DFT results

| Compound | Space group | Functional | Remark | ΔEc vs cubic SiC (HSE06) [eV] |
|---|---|---|---|---|
| gadolinium orthotantalate(100) slab | P2_1/c | band alignment (HSE06, as a correction to r2SCAN) | about 1.4 eV less on a face of like energy | 3.02 |
| Gd2ZrO5(110) slab | Cmcm | band alignment (HSE06, as a correction to r2SCAN) | about 0.5 eV more on a face of like energy | 3.21 |